Simulation summary

[DFT (r2SCAN)] InLiPt (No. 187): density = 10.96 g/cm³, energy above competing phases = 65 meV/atom, cohesive energy = 3.80 eV/atom, states at Fermi level = 0.23 per eV per atom
[the study of adsorption in HSE06 (starting from r2SCAN's structures)] Mo5SiB2 (molybdenum borosilicide) (No. 140), (001) surface: adsorption energy of H by HSE06 = -0.77 eV, adsorption energy of N by HSE06 = -1.97 eV, adsorption energy of H less that of N by HSE06 = 1.20 eV
[DFT (r2SCAN)] Hf3TaN4 (Pm-3m), (100) surface: surface energy = 1.62 J/m2
[r2SCAN+rVV10] Sr2Au3Hg (Cm): bulk modulus = 62 GPa